Computed values

The reaction MoO2Br* + H2 → MoHO2* + HBr on AlN(0001) with θ(NH2) = 0.75 and θ(NH3) = 0.25 on top-layer Al, holding the chemisorbed fragment from N-H* + MoO2Br2 → N-MoO2Br* + HBr (in-plane cell area 1.00 nm², pressure of the gas 10 Pa) was studied in transition-state theory on rev-vdW-DF2//r2SCAN+rVV10 (remark: not checked against measurements; an unconfirmed saddle; the adsorbed by-product has given its proton to another atom; the polar slab has an unscreened field; the precursor's own reaction is doubtful; with estimated vibrations), where its log10 of the net rate per site in s⁻¹ at 150 °C, for this reaction in the absence of competing ones equals -13.8, its log10 of the net rate per site in s⁻¹ at 250 °C, for this reaction in the absence of competing ones equals -10.4, its log10 of the net rate per site in s⁻¹ at 350 °C, for this reaction in the absence of competing ones equals -8.1 and its log10 of the net rate per site in s⁻¹ at 450 °C, for this reaction in the absence of competing ones equals -6.4.
The reaction Ru(cymene)(chd·H)* + H2 → Ru(chd·H)(H2)* + cymene (with the co-reactant's H-H bond parted) on hydroxylated monoclinic ZrO2(-111), with 4.5 bridging OH per nm², carrying the product of O-H* + Ru(cymene)(chd) → O-Ru(cymene)(chd·H)* (1.33 nm² supercell) was studied in rev-vdW-DF2//r2SCAN+rVV10 (remark: not checked against measurements; a higher saddle may lie on the way; a lower path may exist; the saddle covers only part of the step), where its activation barrier relative to the adsorbed state equals 0.74 eV and its transition-state level, with the zero of energy at the separated reactants equals 0.65 eV.
The reaction C4H11O3Si* + H2 → Si(nBu)(OH)3 + H* at a full inhibitor layer of butyltrihydroxysilane (bound by Si(nBu)(OH)3 → SiC4H11O3* + ½ H2; 5.1 per nm²) on bare Ru(0001) (1.57 nm² cell, gas at 10 Pa) was studied in transition-state theory on r2SCAN+rVV10 (remark: this method missed its lab check on layers' densities and losses), where its Arrhenius activation energy for reaction from the adsorbed state (250 °C) equals 0.60 eV, its log10 of the prefactor of the reaction from the adsorbed state in s⁻¹ at 250 °C equals 12.9, its log10 of the rate constant from the adsorbed state in s⁻¹ at 250 °C equals 7.1 and its log10 of the reactive sticking coefficient at 250 °C equals -11.5.
Within transition-state theory on HSE06-D3(BJ)//r2SCAN+rVV10, H2O adsorbed on a full inhibitor layer of octylphosphonic acid (bound by OctPO3H2 + OH* → PC8H18O3* + H2O; 4.1 per nm²) on amorphous SiO2 with 4.1 OH/nm² (in-plane cell area 1.45 nm², pressure of the gas 10 Pa) (remark: r2SCAN+rVV10 missed its lab check on layers' densities and losses; one patch of a glass that a learned potential made; the reference surface relaxed to a lower form; the slab has a lower form) is found to have a log10 of the equilibrium fractional coverage by the intact molecule at 250 °C, ignoring reactions of -5.5.
Within rev-vdW-DF2//r2SCAN+rVV10, the reaction SiMe2Cl2 → C2H5Cl2Si* + H* (by C-H scission; SiMe2Cl2 = dichlorodimethylsilane) on Cu (111), bare (0.88 nm² supercell) (remark: not checked against measurements) is found to have a ΔE, separated reactants → adsorbed products, annealed surface of 0.22 eV.
The reaction MoCp2H2 → MoH(C5H5)2* + H* (MoCp2H2 = bis(cyclopentadienyl)dihydridomolybdenum) on amorphous Ta2O5 with 4.7 OH per nm² (1.27 nm² cell) was studied in r2SCAN+rVV10 (remark: one patch of a glass that a learned potential made; the slab has a lower form), where its Mo–O separation at the saddle point for the bond that forms equals 2.54 Å, its H–Ta separation at the saddle point for the bond that forms equals 1.79 Å, its dTS(Mo–H) of the bond cleaved in the reaction equals 2.34 Å and its TS imaginary frequency (lower bound) equals 267 1/cm.
Within transition-state theory on HSE06-D3(BJ)//r2SCAN+rVV10 (no better than guessing on published processes), the initial uptake of bis(ethylbenzene)molybdenum with no inhibitor on native tungsten oxide, modeled as amorphous WO3 with 4.1 OH groups per nm², relative to amorphous SiO2 with 4.1 OH groups per nm² (precursor supplied at 10 Pa) (remark: r2SCAN+rVV10 missed its lab check on sticking probabilities; first steps on ideal surfaces, not a film's selectivity; one patch of a glass that a learned potential made; the limits are for a further step that takes 1 s or no time; the slab has a lower form; this approach missed its lab check on selectivity; uptake on SiO2 is rough; uptake on oxidised W is rough) is found to have a lower limit of log10 of the uptake rate on oxidized W over that on SiO2 at 150 °C of 4.2, a lower limit of log10 of the uptake rate on oxidized W over that on SiO2 at 250 °C of 3.1, a lower limit of log10 of the uptake rate on oxidized W over that on SiO2 at 350 °C of 2.4, a log10 of the oxidized-W/SiO2 uptake rate ratio, upper limit, at 150 °C of 8.4, a log10 of the oxidized-W/SiO2 uptake rate ratio, upper limit, at 250 °C of 7.7 and a log10 of the oxidized-W/SiO2 uptake rate ratio, upper limit, at 350 °C of 8.4.
The reaction [C4H9S]* + AlCl3 → Cl* + [C4H9S]AlCl2* at a full inhibitor layer of butanethiol (bound by BuSH → C4H9S* + ½ H2; 6.1 per nm²), less one molecule per cell, on W (110), bare (in-plane cell area 1.48 nm², pressure of the gas 10 Pa) was studied in transition-state theory on r2SCAN+rVV10 (remark: not checked against measurements; from a constrained structure, not a true saddle; other bonds change too; the reference layer relaxed to a lower form; the top may be a constrained point on the way into the layer; with estimated vibrations), where its log10 of the net rate per site in s⁻¹ at 150 °C, for this reaction in the absence of competing ones equals -1.0, its log10 of the net rate per site in s⁻¹ at 250 °C, for this reaction in the absence of competing ones equals -0.8 and its log10 of the net rate per site in s⁻¹ at 350 °C, for this reaction in the absence of competing ones equals -0.9.
The reaction OH* + OctSH → C8H17S* + H2O (OctSH = 1-octanethiol) on amorphous HfO2 with 6.7 OH per nm² (2.39 nm² cell) was studied in r2SCAN+rVV10 (remark: one patch of a glass that a learned potential made), where its H–O separation at the saddle point for the bond that forms equals 1.31 Å, its Hf–S separation at the saddle point for the bond that forms equals 2.83 Å, its dTS(S–H) of the bond cleaved in the reaction equals 1.59 Å, its dTS(Hf–O) of the bond cleaved in the reaction equals 2.22 Å, its TS imaginary frequency (lower bound) equals 765 1/cm and its zero-point vibrational energy (ZPVE) correction to the transition-state energy vs separated reactants equals -0.02 eV.
The reaction C12H28NSi* → CH2* + C11H26NSi* at a full inhibitor layer of (dimethylamino)dimethyl(octyl)silane (bound by SiMe2(nOct)(NMe2) → SiC12H28N* + ½ H2; 2.6 per nm²) on Mo (110), bare (1.54 nm² supercell) was studied in rev-vdW-DF2//r2SCAN+rVV10 (remark: r2SCAN+rVV10 missed its lab check on layers' densities and losses; an unconfirmed saddle), where its energy barrier to reaction equals 0.82 eV.
Within r2SCAN+rVV10, the reaction C4H12NOSi* + H2 → C4H13NOSi + H* at a full inhibitor layer of bis(dimethylamino)dimethylsilane (bound by SiMe2(NMe2)2 + H* → SiC4H12N* + C2H7N; 1.9 per nm²) on disordered RuO2 layer on Ru(0001), with 3.8 OH per nm² (a model of ruthenium's native oxide) (1.57 nm² cell) (remark: one patch of a glass that a learned potential made; the reference surface relaxed to a lower form; the surface rearranged as it relaxed) is found to have a Bader charge on the reacting O atom in the transition state of -1.32 e.
Within optB88-vdW//r2SCAN+rVV10, the reaction [C6H6O3P]* + Ru(tmm)(CO)3 → [C6H6O3P]Ru(tmm)(CO)2* + CO (Ru(tmm)(CO)3 = tricarbonyl(trimethylenemethane)ruthenium) at a full inhibitor layer of phenylphosphonic acid (bound by PhPO3H2 → PC6H6O3* + ½ H2; 4.5 per nm²), less one molecule per cell, on bare TiN(100) (1.78 nm² cell) (remark: not checked against measurements) is found to have a ΔE, separated reactants → adsorbed products of 1.98 eV and an overall energy change of reaction from isolated reactants to isolated products of 1.99 eV.
The reaction hexyne → C6H10* (in which its C bonds to the surface's N; hexyne = 3-hexyne) on pristine cubic TaN(100), distorted (in-plane cell area 1.54 nm², pressure of the gas 10 Pa) was studied in transition-state theory on rev-vdW-DF2//r2SCAN+rVV10 (remark: this method missed its lab check on sticking probabilities; a structure isn't fully relaxed; its electronic state is in doubt; the ideal slab's distortion is peculiar to this cell; with estimated vibrations), where its log10 of the rate constant from the adsorbed state in s⁻¹ at 250 °C equals -0.7.
Within rev-vdW-DF2//r2SCAN+rVV10, the reaction O-H* + MoO2Cl2 → O-MoO2Cl* + HCl at a full inhibitor layer of (dimethylamino)trimethylsilane (bound by SiMe3(NMe2) + H* → SiC3H9* + C2H7N; 2.3 per nm²), less one molecule per cell, on hydroxylated rutile SnO2(110), with 4.7 terminal OH and 4.7 bridging OH per nm² (1.29 nm² supercell) (remark: not checked against measurements; sensitive to the slab's thickness) is found to have a transition-state level, with the zero of energy at the separated reactants of 0.06 eV, an activation barrier relative to the adsorbed state of 0.64 eV, a change in transition-state energy on inhibition, inhibited minus uninhibited, most favourable site on each surface of 0.03 eV, a ΔE, separated reactants → adsorbed products of -0.25 eV and an overall energy change of reaction from isolated reactants to isolated products of 0.02 eV.
Within r2SCAN+rVV10, the reaction [C6H6N]* + Hf(NMe2)4 → NMe2* + [C6H6N]Hf(NMe2)3 (Hf(NMe2)4 = tetrakis(dimethylamido)hafnium) at a full inhibitor layer of aniline (bound by aniline + OH* → C6H6N* + H2O; 4.9 per nm²), less one molecule per cell, on hydroxylated wurtzite ZnO(0001), with 5.6 bridging OH per nm² (1.44 nm² cell) (remark: not checked against measurements; a surface atom is drawn up, over an unknown barrier; other bonds change too; the polar slab has an unscreened field) is found to have an overall energy change of reaction from isolated reactants to isolated products of 3.17 eV.
The reaction [C8H17O3P]H* + Ru(EtCp)2 → [C8H17O3P]Ru(EtCp)* + EtCpH (Ru(EtCp)2 = bis(ethylcyclopentadienyl)ruthenium) at a full inhibitor layer of octylphosphonic acid (bound by OctPO3H2 + NH2* → PC8H18O3* + NH3; 4.3 per nm²) on amorphous Si3N4 film surface with NH2 and NH site densities of 4.3 and 4.3 nm⁻², respectively (in-plane cell area 1.16 nm², pressure of the gas 10 Pa) was studied in transition-state theory on ωB97M-V//r2SCAN+rVV10 (remark: not checked against measurements; from a constrained structure, not a true saddle; its edge-sharing tetrahedra may be unusually reactive; one patch of a glass that a learned potential made; the final products' energy is unknown; the slab has a lower form; with estimated vibrations), where its log10 of the net rate per site in s⁻¹ at 150 °C, for this reaction in the absence of competing ones equals -82.9, its log10 of the net rate per site in s⁻¹ at 250 °C, for this reaction in the absence of competing ones equals -67.4 and its log10 of the net rate per site in s⁻¹ at 350 °C, for this reaction in the absence of competing ones equals -56.8.
The reaction Hf(NMe2)4 → C8H23HfN4* + H* (by C-H scission; Hf(NMe2)4 = tetrakis(dimethylamido)hafnium) on bare NiSi(010) slab cut from the Pnma cell with b as its shortest edge (in-plane cell area 1.13 nm², pressure of the gas 10 Pa) was studied in transition-state theory on r2SCAN+rVV10 (remark: this method missed its lab check on sticking probabilities; assumes that the H is carried off; crowded by its periodic images; the slab has a lower form; with estimated vibrations), where its log10 of the net rate per site in s⁻¹ at 150 °C, for this reaction in the absence of competing ones equals -0.7, its log10 of the net rate per site in s⁻¹ at 250 °C, for this reaction in the absence of competing ones equals 1.8, its log10 of the net rate per site in s⁻¹ at 350 °C, for this reaction in the absence of competing ones equals 3.4 and its log10 of the net rate per site in s⁻¹ at 450 °C, for this reaction in the absence of competing ones equals 3.9.
The reaction O-H* + HfCl4 → O-HfCl3* + HCl at a full inhibitor layer of trimethoxy(propyl)silane (bound by Si(nPr)(OMe)3 + H* → SiC5H13O2* + CH4O; 2.0 per nm²), less one molecule per cell, on OH-terminated a-WO3 (4.1 OH/nm²) as a model for tungsten native oxide (in-plane cell area 1.46 nm², pressure of the gas 10 Pa) was studied in transition-state theory on ωB97M-V//r2SCAN+rVV10 (remark: not checked against measurements; an unconfirmed saddle; one patch of a glass that a learned potential made; other bonds change too; with estimated vibrations), where its log10 of the net rate per site in s⁻¹ at 150 °C, for this reaction in the absence of competing ones equals -4.9, its log10 of the net rate per site in s⁻¹ at 250 °C, for this reaction in the absence of competing ones equals -1.5 and its log10 of the net rate per site in s⁻¹ at 350 °C, for this reaction in the absence of competing ones equals 0.7.
The reaction CoCp2 → C10H9Co* + H* (by C-H scission; CoCp2 = bis(cyclopentadienyl)cobalt) at a full inhibitor layer of butanethiol (bound by BuSH → C4H9S* + ½ H2; 6.1 per nm²) on Co (0001), bare (in-plane cell area 1.47 nm², pressure of the gas 10 Pa) was studied in transition-state theory on r2SCAN+rVV10 (remark: not checked against measurements; a surface atom is drawn up, over an unknown barrier; from a constrained structure, not a true saddle; its electronic state is in doubt; the final products' energy is unknown; with estimated vibrations), where its log10 of the net rate per site in s⁻¹ at 150 °C, for this reaction in the absence of competing ones equals -63.2, its log10 of the net rate per site in s⁻¹ at 250 °C, for this reaction in the absence of competing ones equals -51.4 and its log10 of the net rate per site in s⁻¹ at 350 °C, for this reaction in the absence of competing ones equals -43.3.
The initial uptake of bis(ethylbenzene)molybdenum with no inhibitor on bare Mo(110) versus dried amorphous SiO2, with strained, exposed Si and 1.4 free OH per nm² (precursor supplied at 10 Pa) was studied in transition-state theory on r2SCAN+rVV10 (no better than guessing on published processes) (remark: this method missed its lab check on sticking probabilities; first steps on ideal surfaces, not a film's selectivity; one patch of a glass that a learned potential made; the slab has a lower form; this approach missed its lab check on selectivity; uptake on Mo(110) may be too high; uptake on dried SiO2 may be too low), where its log10 of the uptake rate on Mo(110) over that on dried SiO2 (150 °C) equals 8.1, its log10 of the uptake rate on Mo(110) over that on dried SiO2 (250 °C) equals 7.5 and its log10 of the uptake rate on Mo(110) over that on dried SiO2 (350 °C) equals 7.1.
Within optB88-vdW//r2SCAN+rVV10, the reaction Ru(acac)2(CO)2 → RuC12H14O6* (in which its C bonds to the surface's O; Ru(acac)2(CO)2 = bis(acetylacetonato)dicarbonylruthenium) on amorphous TiO2 with 4.1 OH/nm² (1.46 nm² supercell) (remark: r2SCAN+rVV10 missed its lab check on barriers; a lower, reacted state exists; one patch of a glass that a learned potential made) is found to have an activation barrier relative to the adsorbed state of 1.10 eV.
The reaction Mo(CO)2(NO)* + H2 → MoH(CO)2(NO)* + H* (with that H on an atom that held the fragment) on Cu2O(100) with 5.6 bridging OH per nm² (a model of copper's native oxide), carrying the product of O-H* + Mo(MeCp)(CO)2(NO) → O-Mo(CO)2(NO)* + MeCpH (in-plane cell area 1.43 nm², pressure of the gas 10 Pa) was studied in transition-state theory on optB88-vdW//r2SCAN+rVV10 (remark: not checked against measurements; the product can fall back, so it assumes a further step that takes 1 s), where its log10 of the net rate per site in s⁻¹ at 150 °C, for this reaction in the absence of competing ones equals -10.0, its log10 of the net rate per site in s⁻¹ at 250 °C, for this reaction in the absence of competing ones equals -9.9, its log10 of the net rate per site in s⁻¹ at 350 °C, for this reaction in the absence of competing ones equals -9.9 and its log10 of the net rate per site in s⁻¹ at 450 °C, for this reaction in the absence of competing ones equals -10.0.
H2 adsorbed on amorphous MoO3 with 4.1 OH per nm² (a model of molybdenum's native oxide), carrying the product of O-H* + Ru(EtCp)(dmpd) → O-Ru(EtCp)* + Hdmpd (1.46 nm² cell) was studied in transition-state theory on rev-vdW-DF2//r2SCAN+rVV10 (remark: not checked against measurements; one patch of a glass that a learned potential made; the precursor's own reaction is doubtful), where its activation energy of non-dissociative desorption at 250 °C (Arrhenius) equals 0.01 eV, its log10 of the rate coefficient for molecular desorption in s⁻¹ at 150 °C equals 12.4, its log10 of the rate coefficient for molecular desorption in s⁻¹ at 250 °C equals 12.4, its log10 of the rate coefficient for molecular desorption in s⁻¹ at 350 °C equals 12.4 and its log10 of the rate coefficient for molecular desorption in s⁻¹ at 450 °C equals 12.4.
Within transition-state theory on r2SCAN+rVV10, the reaction SiH3Cl → SiH3* + Cl* (with one of the surface's OH pulled off it and onto the Si in the product's settled form, so that the unit has no bond to the surface) on amorphous Al2O3 with 7.2 OH per nm² (1.11 nm² cell, gas at 10 Pa) (remark: this method missed its lab check on sticking probabilities; a lower path may exist; includes a surface proton's move; one patch of a glass that a learned potential made; the slab has a lower form; with estimated vibrations) is found to have a log10 of the prefactor of the reaction from the adsorbed state in s⁻¹ at 250 °C of 12.5 and a log10 of the rate constant from the adsorbed state in s⁻¹ at 250 °C of 0.6.
Within r2SCAN+rVV10, the reaction Ru(tmm)(CO)3 → Ru(tmm)(CO)2* + CO* (Ru(tmm)(CO)3 = tricarbonyl(trimethylenemethane)ruthenium) at a full inhibitor layer of acetic acid (bound by AcOH → C2H3O2* + ½ H2; 7.2 per nm²) on Pt (111), bare (1.67 nm² supercell) (remark: not checked against measurements; from a constrained structure, not a true saddle; the inhibitors move aside, over an unknown barrier) is found to have a transition-state level, with the zero of energy at the separated reactants of 3.39 eV, an activation barrier relative to the adsorbed state of 3.77 eV and a change in transition-state energy on inhibition, inhibited minus uninhibited, most favourable site on each surface of 7.09 eV.
Within transition-state theory on optB88-vdW//r2SCAN+rVV10 (no better than guessing on published processes), the initial uptake of bis(hexafluoroacetylacetonato)copper with no inhibitor on bare Cu(111) versus methylated amorphous SiO2 (a model of SiOCH), with 2.8 Si-CH3 and 1.4 OH per nm² (precursor at 10 Pa) (remark: r2SCAN+rVV10 missed its lab check on sticking probabilities; first steps on ideal surfaces, not a film's selectivity; one patch of a glass that a learned potential made; the slab may have a lower form; this approach missed its lab check on selectivity; uptake on Cu(111) may be too high) is found to have a log10 of the Cu(111)/SiOCH uptake rate ratio at 250 °C of 4.8.